First-principles data

N substituting for Si near the interface between SiO2 and Si(001), d = 1.5 Å into Si from interface 2, site coordinated by 2 O and 2 Si atoms by TASK (remark: one site in one model; one charge is only metastable; includes a wider rearrangement of the stack; its rebonding leaves an atom further out short of a bond; the same calculation in HSE06 missed its lab check) → transition level above valence band of Si (+1/0) -0.30 eV
silicon vacancy with 2 added hydrogen atoms near the interface of HfSiO4 on silicon(001), distance from interface 1 3.1 Å, within Si, upper (001) face adjoining HfSiO4 by TASK (remark: one site in one model; one charge is only metastable; the same calculation in HSE06 missed its lab check) → transition level above valence band of Si (+2/+1) -0.33 eV, transition level above valence band of Si (-1/-2) 1.40 eV
interstitial B atom near the interface of a Si4O5N2 layer on Si(001), 0.5 Å into the amorphous Si4O5N2 from interface 2, bonded to 1 O + 2 Si at charge +1, bonded to 1 N + 1 O + 1 Si at charge -1 by TASK (remark: one site in one model; a metastable level in HSE06; includes a wider rearrangement of the stack; the same calculation in HSE06 missed its lab check) → transition level above valence band of Si (0/-1) 0.74 eV